Relaxed structures from a DFT study of interstitial Ag at the 90° Shockley partial in Si (Fd-3m)

They can include metastable forms and reference structures, such as a clean host or a free molecule. Learned potentials proposed many of the starting structures, and made any amorphous part.

The host after the guest has left (Si576), relaxed in r2SCAN:
576
Lattice="18.8433 -18.9121 -0.0004 21.0148 18.9121 -0.0003 0 0 15.3992" pbc="T T T"
Si 16.475 -12.981 0.03
Si 23.088 -12.997 0.039
Si 18.687 -12.198 0.028
Si 25.259 -12.162 0.034
Si 11.937 -9.839 0.019
Si 7.472 -6.656 0.041
Si 9.702 -5.786 0.038
Si 30.765 3.401 0.027
Si 30.739 5.811 0.023
Si 32.968 6.677 0.03
Si 26.266 9.035 0.002
Si 28.497 9.858 0.021
Si 15.162 12.177 0.015
Si 21.752 12.203 0.027
Si 17.342 12.995 0.019
Si 23.967 12.99 0.037
Si 21.012 -16.157 0.087
Si 16.585 -15.339 0.063
Si 9.69 -3.371 0.061
Si 31.804 -2.912 0.062
Si 5.063 -2.754 0.096
Si 38.004 -0.394 0.126
Si 35.779 0.419 0.144
Si 35.396 2.771 0.061
Si 8.651 2.895 0.123
Si 4.344 3.563 0.093
Si 17.246 15.344 0.062
Si 23.867 15.351 0.076
Si 19.424 16.154 0.07
Si 4.737 -0.397 0.248
Si 2.481 0.397 0.171
Si 31.442 -0.624 0.409
Si 9.088 0.616 0.528
Si 29.233 -0.602 1.363
Si 11.356 0.629 1.425
Si 15.741 -0.393 1.692
Si 26.422 -3.568 1.836
Si 13.144 -3.47 1.821
Si 19.896 -3.541 1.838
Si 28.641 -2.851 1.767
Si 15.443 -2.738 1.821
Si 22.136 -2.748 1.841
Si 18.005 0.395 1.764
Si 18.293 2.744 1.821
Si 11.778 2.91 1.782
Si 20.535 3.542 1.841
Si 13.992 3.601 1.802
Si 14.053 5.941 1.839
Si 15.346 -12.192 1.949
Si 15.306 -9.824 1.919
Si 21.949 -9.848 1.917
Si 28.521 -9.799 1.863
Si 10.823 -9.015 1.946
Si 17.534 -9.048 1.911
Si 24.146 -9.04 1.908
Si 30.722 -6.757 1.856
Si 17.559 -6.686 1.874
Si 24.163 -6.696 1.876
Si 32.909 -5.966 1.947
Si 19.791 -5.902 1.871
Si 26.369 -5.912 1.854
Si 13.084 -5.849 1.873
Si 22.542 -0.41 1.855
Si 24.895 0.332 1.908
Si 25.06 2.698 1.889
Si 27.366 3.429 1.857
Si 27.381 5.827 1.896
Si 20.639 5.902 1.871
Si 29.624 6.645 1.942
Si 16.26 6.708 1.864
Si 22.876 6.684 1.885
Si 9.689 6.797 1.857
Si 29.618 9.044 1.943
Si 16.278 9.053 1.897
Si 22.903 9.05 1.915
Si 11.897 9.832 1.861
Si 25.135 9.835 1.924
Si 18.477 9.851 1.909
Si 18.438 12.206 1.945
Si 17.704 -16.144 2.003
Si 19.9 -15.353 2.005
Si 13.126 -12.986 1.957
Si 19.793 -12.996 1.962
Si 21.99 -12.202 1.958
Si 10.827 -6.614 1.95
Si 6.316 -5.89 1.972
Si 32.844 -3.633 2.007
Si 6.241 -3.518 2.01
Si 34.991 -2.765 1.99
Si 8.461 -2.651 2.022
Si 32.034 2.708 1.961
Si 5.442 2.764 2.029
Si 34.238 3.559 1.975
Si 7.57 3.657 2.036
Si 7.511 5.988 1.965
Si 25.106 12.208 1.957
Si 20.637 12.998 1.956
Si 20.532 15.354 1.996
Si 22.73 16.146 2.009
Si 1.414 -0.405 2.093
Si 34.773 -0.4 2.081
Si 39.022 0.407 2.078
Si 5.804 0.416 2.199
Si 32.573 0.384 2.165
Si 8.084 -0.314 2.386
Si 12.374 -0.304 3.418
Si 29.281 0.389 3.515
Si 14.667 0.408 3.593
Si 29.602 -3.679 3.732
Si 12.021 -2.645 3.738
Si 19.078 -0.402 3.691
Si 21.335 0.398 3.708
Si 28.649 2.691 3.74
Si 15.001 2.752 3.718
Si 17.225 3.539 3.747
Si 10.776 3.758 3.732
Si 18.629 -9.855 3.843
Si 25.226 -9.828 3.838
Si 20.84 -9.075 3.838
Si 14.189 -9.025 3.841
Si 27.424 -9.049 3.789
Si 14.203 -6.651 3.803
Si 20.852 -6.724 3.803
Si 27.418 -6.728 3.78
Si 29.626 -6 3.771
Si 16.454 -5.894 3.795
Si 23.059 -5.947 3.801
Si 23.117 -3.609 3.775
Si 16.546 -3.533 3.752
Si 25.322 -2.885 3.787
Si 18.805 -2.752 3.757
Si 21.624 2.748 3.761
Si 23.895 3.525 3.771
Si 17.327 5.897 3.783
Si 23.987 5.891 3.803
Si 10.782 6.063 3.77
Si 12.998 6.748 3.767
Si 19.544 6.694 3.797
Si 26.242 6.659 3.803
Si 26.264 9.044 3.842
Si 12.997 9.07 3.783
Si 19.572 9.053 3.829
Si 15.194 9.844 3.826
Si 21.789 9.841 3.842
Si 21.012 -16.157 3.939
Si 16.565 -15.35 3.922
Si 16.461 -12.991 3.884
Si 23.087 -12.997 3.89
Si 18.674 -12.212 3.882
Si 25.26 -12.162 3.883
Si 11.956 -9.81 3.87
Si 7.474 -6.658 3.891
Si 9.704 -5.787 3.889
Si 9.692 -3.372 3.911
Si 5.064 -2.753 3.947
Si 31.718 -2.782 3.892
Si 35.37 2.765 3.927
Si 30.871 3.513 3.878
Si 4.345 3.562 3.944
Si 30.794 5.885 3.872
Si 33.007 6.721 3.881
Si 28.499 9.855 3.871
Si 15.158 12.18 3.865
Si 21.753 12.203 3.876
Si 17.335 13.003 3.872
Si 23.968 12.99 3.886
Si 17.236 15.357 3.915
Si 23.868 15.351 3.927
Si 19.416 16.159 3.927
Si 25.735 -0.602 3.976
Si 31.443 -0.419 4.036
Si 37.952 -0.393 4.016
Si 2.483 0.397 4.026
Si 8.651 2.895 3.973
Si 4.739 -0.397 4.1
Si 35.697 0.408 4.057
Si 9.092 0.616 4.377
Si 27.905 -0.623 5.076
Si 11.361 0.628 5.273
Si 15.741 -0.394 5.544
Si 28.475 -2.868 5.588
Si 18.004 0.393 5.614
Si 11.78 2.91 5.631
Si 27.325 3.424 5.632
Si 28.519 -9.798 5.712
Si 30.721 -6.769 5.689
Si 17.546 -6.697 5.728
Si 24.117 -6.749 5.733
Si 26.323 -6.026 5.722
Si 13.082 -5.852 5.725
Si 19.774 -5.915 5.725
Si 26.337 -3.72 5.703
Si 19.865 -3.556 5.696
Si 13.143 -3.472 5.672
Si 22.091 -2.762 5.698
Si 15.442 -2.74 5.672
Si 22.294 -0.405 5.672
Si 24.508 0.377 5.691
Si 18.291 2.742 5.669
Si 24.988 2.706 5.682
Si 20.531 3.541 5.686
Si 13.994 3.6 5.651
Si 27.36 5.823 5.704
Si 14.055 5.939 5.687
Si 20.638 5.901 5.718
Si 16.261 6.706 5.711
Si 22.874 6.686 5.729
Si 9.689 6.797 5.707
Si 16.278 9.052 5.744
Si 11.897 9.823 5.703
Si 13.108 -13.001 5.817
Si 19.784 -13.007 5.813
Si 15.332 -12.205 5.807
Si 21.98 -12.22 5.81
Si 21.929 -9.872 5.769
Si 15.296 -9.835 5.773
Si 17.525 -9.059 5.765
Si 24.122 -9.079 5.763
Si 10.818 -9.022 5.798
Si 10.825 -6.618 5.803
Si 6.317 -5.891 5.821
Si 32.889 -5.934 5.772
Si 32.81 -3.587 5.808
Si 34.963 -2.752 5.839
Si 34.205 3.54 5.848
Si 7.511 5.988 5.815
Si 29.612 6.629 5.788
Si 29.613 9.034 5.797
Si 22.903 9.051 5.762
Si 25.135 9.836 5.769
Si 18.477 9.852 5.757
Si 18.436 12.207 5.792
Si 25.107 12.208 5.805
Si 20.636 12.996 5.805
Si 20.53 15.353 5.845
Si 17.699 -16.149 5.855
Si 19.895 -15.36 5.857
Si 6.243 -3.519 5.859
Si 8.463 -2.651 5.872
Si 1.413 -0.407 5.944
Si 39.02 0.404 5.934
Si 31.983 2.704 5.851
Si 5.444 2.764 5.879
Si 7.572 3.657 5.886
Si 22.729 16.144 5.858
Si 34.552 -0.41 5.969
Si 5.809 0.417 6.049
Si 32.237 0.343 6.091
Si 8.089 -0.314 6.236
Si 12.375 -0.304 7.269
Si 27.758 0.326 7.27
Si 14.668 0.408 7.446
Si 29.584 -3.689 7.524
Si 27.417 -6.76 7.642
Si 29.613 -6.009 7.584
Si 16.44 -5.907 7.648
Si 23.151 -3.562 7.627
Si 16.532 -3.544 7.609
Si 18.788 -2.759 7.618
Si 25.361 -2.779 7.604
Si 12.021 -2.645 7.589
Si 19.035 -0.405 7.57
Si 25.544 -0.416 7.603
Si 21.271 0.404 7.603
Si 28.36 2.633 7.59
Si 21.611 2.75 7.612
Si 15.001 2.752 7.569
Si 17.226 3.538 7.597
Si 23.885 3.529 7.611
Si 10.78 3.758 7.582
Si 17.328 5.895 7.631
Si 23.981 5.894 7.649
Si 10.784 6.062 7.62
Si 13.001 6.747 7.616
Si 19.545 6.693 7.646
Si 26.241 6.651 7.64
Si 12.997 9.07 7.628
Si 16.461 -12.994 7.737
Si 23.085 -13.002 7.741
Si 18.674 -12.211 7.733
Si 25.258 -12.17 7.736
Si 11.926 -9.853 7.722
Si 18.632 -9.852 7.696
Si 25.223 -9.839 7.691
Si 14.165 -9.052 7.693
Si 20.844 -9.065 7.69
Si 27.424 -9.073 7.651
Si 7.473 -6.659 7.741
Si 14.188 -6.671 7.656
Si 20.86 -6.709 7.657
Si 23.07 -5.915 7.652
Si 9.703 -5.788 7.739
Si 30.713 3.367 7.739
Si 30.712 5.787 7.729
Si 32.947 6.659 7.734
Si 26.262 9.038 7.685
Si 19.572 9.052 7.677
Si 21.789 9.84 7.69
Si 15.191 9.855 7.664
Si 28.496 9.854 7.721
Si 15.149 12.196 7.693
Si 21.753 12.202 7.724
Si 17.331 13.004 7.717
Si 23.969 12.989 7.735
Si 21.012 -16.16 7.789
Si 16.563 -15.353 7.773
Si 9.693 -3.373 7.761
Si 31.73 -2.86 7.76
Si 5.066 -2.754 7.796
Si 37.917 -0.4 7.844
Si 35.367 2.76 7.779
Si 8.655 2.894 7.823
Si 4.344 3.559 7.794
Si 23.87 15.349 7.775
Si 17.226 15.357 7.757
Si 19.407 16.156 7.771
Si 4.742 -0.399 7.948
Si 2.486 0.395 7.874
Si 35.644 0.395 7.877
Si 31.25 -0.582 8.108
Si 9.098 0.616 8.228
Si 28.979 -0.621 9.012
Si 11.366 0.629 9.126
Si 15.728 -0.394 9.407
Si 30.716 -6.761 9.523
Si 19.872 -3.553 9.547
Si 26.405 -3.601 9.522
Si 13.139 -3.474 9.525
Si 28.613 -2.895 9.462
Si 22.102 -2.751 9.55
Si 15.437 -2.741 9.528
Si 22.334 -0.398 9.527
Si 17.982 0.396 9.489
Si 24.566 0.404 9.538
Si 18.288 2.744 9.524
Si 11.783 2.911 9.483
Si 20.529 3.545 9.542
Si 27.261 3.48 9.527
Si 13.998 3.6 9.503
Si 14.056 5.94 9.537
Si 11.895 9.828 9.545
Si 21.944 -9.854 9.618
Si 15.291 -9.842 9.622
Si 28.523 -9.811 9.569
Si 17.521 -9.061 9.615
Si 24.139 -9.05 9.611
Si 10.812 -9.027 9.648
Si 17.546 -6.698 9.579
Si 24.152 -6.708 9.576
Si 32.9 -5.969 9.629
Si 13.078 -5.855 9.576
Si 19.775 -5.911 9.577
Si 26.356 -5.939 9.553
Si 24.958 2.741 9.551
Si 20.636 5.903 9.57
Si 27.337 5.858 9.576
Si 29.596 6.625 9.644
Si 16.263 6.708 9.558
Si 22.873 6.687 9.58
Si 9.692 6.788 9.56
Si 29.609 9.03 9.647
Si 16.278 9.055 9.585
Si 22.902 9.051 9.611
Si 18.478 9.849 9.605
Si 25.135 9.832 9.617
Si 18.435 12.204 9.637
Si 17.702 -16.148 9.702
Si 19.898 -15.356 9.704
Si 13.094 -13.018 9.662
Si 19.79 -13.001 9.663
Si 15.32 -12.212 9.654
Si 21.987 -12.207 9.659
Si 10.822 -6.622 9.653
Si 6.316 -5.892 9.67
Si 32.829 -3.637 9.672
Si 6.243 -3.52 9.708
Si 34.968 -2.76 9.689
Si 8.463 -2.652 9.721
Si 31.957 2.661 9.688
Si 5.445 2.762 9.728
Si 34.182 3.523 9.688
Si 7.573 3.655 9.735
Si 7.513 5.985 9.666
Si 25.107 12.205 9.653
Si 20.636 12.993 9.653
Si 20.529 15.351 9.689
Si 22.728 16.141 9.704
Si 1.405 -0.41 9.782
Si 34.591 -0.414 9.834
Si 39.006 0.401 9.762
Si 5.814 0.416 9.895
Si 32.298 0.314 9.979
Si 8.091 -0.314 10.084
Si 12.375 -0.304 11.127
Si 28.03 0.313 11.072
Si 14.668 0.409 11.311
Si 29.639 -3.74 11.406
Si 25.411 -2.751 11.445
Si 12.019 -2.645 11.441
Si 19.06 -0.402 11.425
Si 25.743 -0.407 11.365
Si 28.402 2.648 11.427
Si 15.004 2.754 11.424
Si 10.779 3.755 11.434
Si 18.638 -9.845 11.543
Si 25.227 -9.831 11.538
Si 20.852 -9.054 11.538
Si 27.422 -9.055 11.492
Si 14.168 -9.049 11.542
Si 14.192 -6.668 11.505
Si 20.877 -6.697 11.503
Si 27.42 -6.735 11.477
Si 29.635 -6.045 11.452
Si 16.444 -5.904 11.499
Si 23.091 -5.896 11.497
Si 16.539 -3.541 11.46
Si 23.189 -3.54 11.467
Si 18.797 -2.754 11.469
Si 21.307 0.405 11.459
Si 21.608 2.754 11.471
Si 17.23 3.541 11.455
Si 23.871 3.543 11.483
Si 17.328 5.899 11.484
Si 23.974 5.904 11.51
Si 10.785 6.059 11.473
Si 19.548 6.69 11.503
Si 26.228 6.672 11.508
Si 12.998 6.752 11.463
Si 19.573 9.05 11.529
Si 12.995 9.075 11.475
Si 26.256 9.051 11.544
Si 15.197 9.837 11.515
Si 21.792 9.834 11.545
Si 15.162 12.169 11.546
Si 21.017 -16.158 11.634
Si 16.563 -15.351 11.616
Si 16.462 -12.991 11.582
Si 23.089 -12.998 11.589
Si 18.676 -12.205 11.58
Si 25.26 -12.164 11.584
Si 11.93 -9.849 11.571
Si 7.472 -6.658 11.591
Si 9.702 -5.788 11.589
Si 9.691 -3.373 11.612
Si 31.773 -2.889 11.626
Si 5.064 -2.756 11.643
Si 35.367 2.757 11.62
Si 30.734 3.38 11.584
Si 4.348 3.562 11.641
Si 30.723 5.795 11.577
Si 32.954 6.664 11.582
Si 28.494 9.855 11.571
Si 21.754 12.197 11.574
Si 17.337 12.998 11.566
Si 23.97 12.983 11.585
Si 23.869 15.345 11.623
Si 17.236 15.351 11.605
Si 19.415 16.155 11.618
Si 37.946 -0.398 11.694
Si 2.49 0.397 11.709
Si 35.686 0.398 11.729
Si 8.652 2.894 11.673
Si 4.744 -0.399 11.79
Si 31.33 -0.609 11.992
Si 9.09 0.616 12.078
Si 29.071 -0.611 12.928
Si 11.356 0.629 12.976
Si 28.647 -2.889 13.312
Si 15.75 -0.394 13.264
Si 24.709 0.394 13.34
Si 11.78 2.909 13.333
Si 28.52 -9.798 13.414
Si 30.73 -6.776 13.393
Si 17.557 -6.691 13.426
Si 24.163 -6.698 13.424
Si 13.081 -5.852 13.425
Si 19.79 -5.902 13.424
Si 26.369 -5.928 13.4
Si 26.434 -3.59 13.369
Si 13.142 -3.471 13.374
Si 19.896 -3.542 13.392
Si 15.441 -2.738 13.377
Si 22.134 -2.74 13.391
Si 22.437 -0.393 13.356
Si 18.019 0.394 13.351
Si 18.298 2.744 13.382
Si 24.993 2.741 13.396
Si 20.541 3.537 13.41
Si 27.291 3.48 13.369
Si 13.992 3.606 13.352
Si 14.052 5.947 13.388
Si 20.641 5.898 13.43
Si 27.35 5.858 13.423
Si 16.261 6.709 13.412
Si 9.689 6.798 13.408
Si 16.278 9.054 13.443
Si 11.9 9.818 13.404
Si 17.712 -16.143 13.544
Si 19.906 -15.35 13.55
Si 13.104 -13.01 13.509
Si 19.796 -12.995 13.509
Si 15.33 -12.205 13.501
Si 21.992 -12.201 13.506
Si 15.299 -9.835 13.47
Si 21.95 -9.847 13.466
Si 17.529 -9.053 13.463
Si 10.816 -9.022 13.496
Si 24.145 -9.041 13.458
Si 10.824 -6.618 13.502
Si 32.918 -5.992 13.481
Si 6.314 -5.891 13.521
Si 32.869 -3.666 13.527
Si 34.994 -2.764 13.542
Si 31.98 2.665 13.533
Si 34.2 3.531 13.533
Si 7.512 5.988 13.515
Si 29.605 6.633 13.491
Si 22.879 6.677 13.45
Si 22.904 9.045 13.472
Si 29.613 9.036 13.495
Si 18.478 9.849 13.456
Si 25.135 9.831 13.48
Si 18.438 12.203 13.487
Si 25.106 12.205 13.509
Si 20.638 12.993 13.502
Si 20.533 15.349 13.538
Si 6.24 -3.518 13.558
Si 8.46 -2.651 13.571
Si 1.43 -0.407 13.624
Si 39.049 0.41 13.598
Si 5.442 2.763 13.578
Si 7.571 3.656 13.585
Si 22.731 16.142 13.552
Si 34.649 -0.412 13.683
Si 5.803 0.416 13.746
Si 32.375 0.323 13.828
Si 8.083 -0.314 13.935
Si 12.368 -0.304 14.97
Si 28.109 0.328 14.966
Si 14.659 0.411 15.148
Si 25.822 -0.408 15.239
Si 27.422 -9.048 15.343
Si 27.422 -6.726 15.331
Si 29.637 -6.034 15.309
Si 16.451 -5.898 15.345
Si 23.1 -5.889 15.345
Si 29.649 -3.725 15.268
Si 16.548 -3.535 15.305
Si 23.204 -3.533 15.315
Si 18.811 -2.751 15.312
Si 25.431 -2.745 15.292
Si 12.018 -2.645 15.289
Si 19.13 -0.404 15.278
Si 21.42 0.385 15.322
Si 21.648 2.74 15.332
Si 28.439 2.665 15.275
Si 14.999 2.755 15.269
Si 17.223 3.543 15.301
Si 10.777 3.758 15.282
Si 17.325 5.9 15.334
Si 10.783 6.063 15.32
Si 12.998 6.752 15.319
Si 12.996 9.075 15.336
Si 18.646 -9.838 15.391
Si 25.227 -9.829 15.387
Si 14.175 -9.041 15.389
Si 20.859 -9.049 15.386
Si 14.198 -6.662 15.353
Si 20.886 -6.691 15.351
Si 23.924 3.5 15.358
Si 23.997 5.874 15.372
Si 26.252 6.645 15.373
Si 19.543 6.696 15.351
Si 19.571 9.054 15.38
Si 15.196 9.843 15.375
Si 21.788 9.842 15.395
